optB86b-vdW predicts that bilayer In2S3 in the α-In2Se3 structure, fourfold sides facing inward, on the sliding path from AcBbA BcCaB to AcBbA CaAbC stacking (under a vertical pressure of 1 GPa, sites lettered from the bottom, anions in capitals) (remark: not checked against measurements; a layer's own planes slip at some shifts, so it may keep its form only by symmetry) has a lattice constant set equal to that of the freestanding monolayer of 3.882 Å, a change in the electrostatic potential offset (upper vacuum plateau minus lower) of -26.1 mV, a switchable 2D sheet polarization (half the size of the change in dipole per area normal to the plane) of 0.116 pC/m and a maximum interlayer shear stress of 556 MPa. optB86b-vdW gives a bilayer of PtSSe (Se-Pt-S from the bottom) on ZrS2 sliding from AbC AcB to AbC BaC stacking (sites lettered from the bottom, anions in capitals, strained to a common lattice) (remark: not checked against measurements) an in-plane lattice constant of 3.639 Å, a change in the electrostatic potential offset (upper vacuum plateau minus lower) of -119.6 mV and a switchable 2D sheet polarization (half the size of the change in dipole per area normal to the plane) of 0.529 pC/m. LDA predicts that a 4-layer stack of GaS in AbbA BccB CbbC AccA stacking (sites lettered from the bottom, anions in capitals) (remark: not checked against measurements) has a lattice constant set equal to that of the freestanding monolayer of 3.532 Å, an electrostatic potential step Δφ across the slab (vacuum above minus below) of 0.0 mV and an out-of-plane 2D polarization (positive upward) of 0.000 pC/m. rev-vdW-DF2 predicts that a bilayer of PtSSe (Se-Pt-S from the bottom) on H-MoTe2 sliding from AbA BcA to AbA CaB stacking (sites lettered from the bottom, anions in capitals, strained to a common lattice) (remark: not checked against measurements) has an in-plane lattice constant of 3.573 Å, a change in the electrostatic potential offset (upper vacuum plateau minus lower) of 151.4 mV and a switchable 2D sheet polarization (half the size of the change in dipole per area normal to the plane) of 0.670 pC/m.